Formula; Symmetry; Case; Functional; Remark; Result
hexagonal boron nitride; -; ε = +1.5% along [1-100], all other strain components zero; r2SCAN+rVV10; -; "average nearest-neighbour interatomic distance 1.452 Å; smallest first-neighbour distance of nitrogen 1.452 Å; largest N–ligand distance in the first coordination shell 1.462 Å"
Pd2Ni2Pt4Zn; Imm2; lattice fixed to that of MgPt4Ni2Pd2; r2SCAN meta-GGA; -; "average nearest-neighbour interatomic distance 2.652 Å; ⟨d_NN⟩ (Zn site, 12-fold coordination) 2.701 Å"
GaB2N2Sb; Fmm2; on the lattice of GaB2N2As; r2SCAN+rVV10; -; "average nearest-neighbour interatomic distance 1.615 Å; ⟨d_NN⟩ (Sb site, 3-fold coordination) 2.200 Å"
MnCo2Pb; Fm-3m; on the lattice of MnCo2Sn; r2SCAN meta-GGA; -; "average nearest-neighbour interatomic distance 2.579 Å; ⟨d_NN⟩ (Pb site, 8-fold coordination) 2.579 Å"
AuSbAs; P213; lattice fixed to that of AuBiAs; r2SCAN meta-GGA; -; "average nearest-neighbour interatomic distance 2.690 Å; ⟨d_NN⟩ (Sb site, 4-fold coordination) 2.784 Å"
LaSrF5; C2/c; lattice fixed to that of SrYF5; r2SCAN meta-GGA; -; "average nearest-neighbour interatomic distance 2.372 Å; ⟨d_NN⟩ (La site, 8-fold coordination) 2.359 Å"
NiCu3PdSc; R3m; (0001) biaxial strain, ε_∥ = +1.5%, ε_⊥ = 0; r2SCAN meta-GGA; -; "average nearest-neighbour interatomic distance 2.565 Å; smallest first-neighbour distance of scandium 2.829 Å; largest Sc–ligand distance in the first coordination shell 2.986 Å"
HfSi2O6; C222; on the lattice of GeSi2O6; r2SCAN meta-GGA; -; "average nearest-neighbour interatomic distance 1.617 Å; ⟨d_NN⟩ (Hf site, 4-fold coordination) 1.906 Å"
Ag2PdSe; Cmcm; (001) biaxial strain, ε_∥ = -2.25%, ε_⊥ = 0; r2SCAN meta-GGA; -; "average nearest-neighbour interatomic distance 2.518 Å; smallest first-neighbour distance of palladium 2.422 Å; largest Pd–ligand distance in the first coordination shell 2.422 Å"
SnTi2Se6; P-31m; strained +3.6% in shear between [11-20] and [1-100]; r2SCAN+D3(BJ); -; "average nearest-neighbour interatomic distance 2.571 Å; smallest first-neighbour distance of tin 2.662 Å; largest Sn–ligand distance in the first coordination shell 2.724 Å"
tetragonal tungsten bronze K0.6Li0.4NbO3; P4/mbm; (110) biaxial strain, ε_∥ = +3%, ε_⊥ = 0; HSE06 hybrid DFT; -; "average nearest-neighbour interatomic distance 2.111 Å; smallest first-neighbour distance of lithium 2.110 Å; largest Li–ligand distance in the first coordination shell 2.292 Å"
SnZrHfTe6; P3m1; (11-20) biaxial strain, ε_∥ = +1.6%, ε_⊥ = 0; r2SCAN+rVV10; -; "average nearest-neighbour interatomic distance 2.919 Å; smallest first-neighbour distance of zirconium 2.920 Å; largest Zr–ligand distance in the first coordination shell 2.933 Å"
NdSe3; Cmcm; on the lattice of NdTe3; rev-vdW-DF2; -; "average nearest-neighbour interatomic distance 3.031 Å; average first-shell bond length around the Se site 3.120 Å"
scandium oxyiodide; P2/c; lattice fixed to that of FeOI; rVV10; -; "average nearest-neighbour interatomic distance 2.297 Å; ⟨d_NN⟩ (Sc site, 4-fold coordination) 2.094 Å"
CuAu3Re; C2/c; under biaxial strain of -3% in the (100) plane; DFT (PBEsol); -; average nearest-neighbour interatomic distance 2.674 Å
chalcopyrite copper aluminum telluride; -; ε = +1.6% along [100], all other strain components zero; HSE06 hybrid DFT; -; "average nearest-neighbour interatomic distance 2.626 Å; smallest first-neighbour distance of copper 2.620 Å; largest Cu–ligand distance in the first coordination shell 2.621 Å"
Ti3SSe3Te2; P3m1; lattice fixed to that of Zr3SSe3Te2; r2SCAN+D3(BJ); -; "average nearest-neighbour interatomic distance 2.621 Å; ⟨d_NN⟩ (Ti site, 6-fold coordination) 2.658 Å"
CdCaPH; P63mc; lattice fixed to that of CaMgPH; r2SCAN meta-GGA; -; "average nearest-neighbour interatomic distance 2.186 Å; average first-shell bond length around the Cd site 1.852 Å"
PtFeHfSi2; I-4m2; lattice fixed to that of HfFeNiSi2; DFT (PBEsol); -; "average nearest-neighbour interatomic distance 2.350 Å; ⟨d_NN⟩ (Pt site, 4-fold coordination) 2.264 Å"
BaTi2O5; C2/m; +3.38% shear strain between [100] and [010]; r2SCAN meta-GGA; -; "average nearest-neighbour interatomic distance 1.954 Å; smallest first-neighbour distance of oxygen 1.730 Å; largest O–ligand distance in the first coordination shell 2.165 Å"
Ga2TlAg3S6; I-4; lattice fixed to that of Ag3TlGa2Se6; r2SCAN meta-GGA; -; "average nearest-neighbour interatomic distance 2.473 Å; ⟨d_NN⟩ (S site, 4-fold coordination) 2.586 Å"
Y3Ba7C2; Cmmm; lattice fixed to that of Ba7Y3O2; DFT (PBEsol); -; "average nearest-neighbour interatomic distance 2.953 Å; ⟨d_NN⟩ (C site, 6-fold coordination) 2.807 Å"
Sr6N2BiAs; Fm-3m; lattice fixed to that of Sr6N2BiSb; r2SCAN meta-GGA; -; "average nearest-neighbour interatomic distance 2.822 Å; ⟨d_NN⟩ (As site, 12-fold coordination) 3.685 Å"
Pt2Nb3; P63/mmc; lattice fixed to that of Mo3Pt2; DFT (PBEsol); -; "average nearest-neighbour interatomic distance 2.586 Å; average first-shell bond length around the Nb site 2.661 Å"
YAuOS; Cmme; +2% biaxial strain in the (001) plane, other dimensions held; HSE06 hybrid DFT; -; "average nearest-neighbour interatomic distance 2.329 Å; smallest first-neighbour distance of yttrium 2.271 Å; largest Y–ligand distance in the first coordination shell 2.271 Å"
CrMoO6; P4/mmm; on the lattice of WMoO6; r2SCAN meta-GGA; -; "average nearest-neighbour interatomic distance 1.894 Å; ⟨d_NN⟩ (Cr site, 6-fold coordination) 1.894 Å"
pyrochlore lanthanum stannate; -; ε = +3% along [110], all other strain components zero; HSE06 hybrid DFT; -; "average nearest-neighbour interatomic distance 2.155 Å; smallest first-neighbour distance of tin 2.077 Å; largest Sn–ligand distance in the first coordination shell 2.129 Å"
Pd4InSn2Sb; Pmm2; on the lattice of Ni4InSn2Sb; DFT (PBEsol); -; "average nearest-neighbour interatomic distance 2.558 Å; ⟨d_NN⟩ (Pd site, 9-fold coordination) 2.664 Å"
GaAuS2; P42/m; -; HSE06 hybrid DFT; doubtful: two programs disagree under PBEsol; "average nearest-neighbour interatomic distance 2.303 Å; a-axis lattice constant 6.422 Å; unit-cell edge length c 6.128 Å; ⟨d_NN⟩ (Ga site, 4-fold coordination) 2.310 Å"
1T-tin(IV) selenide; -; (10-10) biaxial strain, ε_∥ = +1.5%, ε_⊥ = 0; HSE06+D3; -; "average nearest-neighbour interatomic distance 2.695 Å; smallest first-neighbour distance of tin 2.695 Å; largest Sn–ligand distance in the first coordination shell 2.715 Å"
Pt5NiPdSi2; I-4m2; +1% biaxial strain in the (001) plane, other dimensions held; r2SCAN meta-GGA; -; "average nearest-neighbour interatomic distance 2.443 Å; smallest first-neighbour distance of silicon 2.393 Å; largest Si–ligand distance in the first coordination shell 2.426 Å"
Mg4PbS3Se2; I4mm; lattice fixed to that of PbCd4S3Se2; r2SCAN meta-GGA; -; "average nearest-neighbour interatomic distance 2.553 Å; ⟨d_NN⟩ (Mg site, 6-fold coordination) 2.808 Å"